DFT results

At the r2SCAN meta-GGA level, Ti$_6$RhPd$_5$ (space group Immm) shows a mean atoms-in-molecules (AIM) basin volume for Ti of 10.6 Å^3, a mean atoms-in-molecules (AIM) basin volume for Rh of 20.5 Å^3 and a mean atoms-in-molecules (AIM) basin volume for Pd of 19.9 Å^3.
At the r²SCAN+U level, Sr$_3$CoIrO$_6$ (space group C2/c) shows a mean atoms-in-molecules (AIM) basin volume for Sr of 15.9 Å^3, a mean atoms-in-molecules (AIM) basin volume for Co of 11.1 Å^3, a mean atoms-in-molecules (AIM) basin volume for Ir of 11.7 Å^3 and a mean atoms-in-molecules (AIM) basin volume for O of 13.1 Å^3.